Computed values

## TiAs4 in Cmmm
r²SCAN+D3(BJ) results
density: 5.939 g/cm³
mean distance to the nearest neighbour: 2.508 Å
lattice constant a: 5.403 Å
lattice constant b: 10.84 Å
lattice constant c: 3.319 Å
mean distance from the As site to its 2 nearest neighbours: 2.486 Å

## AgIr8 in I4/mmm
r2SCAN results
density: 20.35 g/cm³
mean distance to the nearest neighbour: 2.622 Å
lattice constant a: 10.03 Å
lattice constant c: 2.671 Å
mean distance from the Ir site to its 10 nearest neighbours: 2.699 Å

## Sn2Mn2LaN in Cmmm
PBEsol results
density: 7.900 g/cm³
mean distance to the nearest neighbour: 2.436 Å
lattice constant a: 5.741 Å
lattice constant b: 5.782 Å
lattice constant c: 6.335 Å
mean distance from the Sn site to its 5 nearest neighbours: 2.712 Å

## NiPdScCd in P-43m
r2SCAN results
density: 8.177 g/cm³
mean distance to the nearest neighbour: 2.747 Å
lattice constant a: 6.399 Å

## NpAg4O5 in I4/m
PBEsol results
density: 8.797 g/cm³
mean distance to the nearest neighbour: 2.149 Å
lattice constant a: 8.324 Å
lattice constant c: 4.078 Å
mean distance from the Ag site to its 6 nearest neighbours: 2.623 Å

## NiCoPtSi6 in Imm2
r2SCAN results
density: 6.477 g/cm³
mean distance to the nearest neighbour: 2.325 Å
lattice constant a: 3.844 Å
lattice constant b: 5.566 Å
lattice constant c: 11.53 Å
mean distance from the Pt site to its 8 nearest neighbours: 2.471 Å

## AuPtSe2 in P2/m
r2SCAN results
density: 10.18 g/cm³
mean distance to the nearest neighbour: 2.448 Å
lattice constant a: 7.000 Å
lattice constant b: 3.728 Å
lattice constant c: 7.660 Å
β of the conventional cell: 116.2 °

## Ga4AlNSb4 in R3m
r2SCAN results
density: 5.347 g/cm³
mean distance to the nearest neighbour: 2.440 Å
lattice constant a: 4.134 Å
lattice constant c: 50.79 Å
mean distance from the Sb site to its 4 nearest neighbours: 2.604 Å